First-principles data

Q: What does DFT-r2SCAN give for Ca2Pt3Zn (R-3m)?
A: The mean Bader effective charge QB of Ca is 1.38 e, the mean Bader effective charge QB of Pt is -1.02 e and the mean Bader effective charge QB of Zn is 0.31 e.

Task: estimate the r²SCAN+rVV10 result for TlHg2Br5 (Cmcm).
Answer: mean Bader effective charge QB of Tl 0.73 e, mean Bader effective charge QB of Hg 0.73 e and mean Bader effective charge QB of Br -0.44 e